compound; symmetry; system; functional; remark; surface energy [J/m²]
Rh2Ni3; R-3m; (10-11) surface, 6.7 Å film; DFT (PBEsol); -; 2.57
ordered Mg₀.₂Zn₀.₈Se; I4̄, No. 82; (100)-oriented surface, d_slab = 9.0 Å; DFT-LDA; doubtful: it includes the strain energy of another functional's geometry; 0.88
MnBiO₄; I4₁/amd, No. 141; (110)-oriented surface, d_slab = 10.2 Å; DFT (PBEsol); -; 0.45
ZrTiPd; P4/mmm, No. 123; (101)-oriented surface, d_slab = 12.2 Å; r²SCAN+D3(BJ)-ATM; -; 2.27
Hf₃SiC; Cmcm, No. 63; (110)-oriented surface, d_slab = 6.5 Å; DFT (r2SCAN); -; 2.53
Sc5SiSe4; I4/m; (100) surface, 8.6 Å film; PET-OMAD-S (machine-learned potential); -; 1.00
Pd₂PtGe₂; Cmc2₁, No. 36; (010)-oriented surface, d_slab = 20.4 Å; rev-vdW-DF2; doubtful: it includes the strain energy of another functional's geometry; 1.18
TaNbNi; Fddd, No. 70; (010)-oriented surface, d_slab = 4.2 Å; MACE-MPA-0 (machine-learned potential); -; 2.32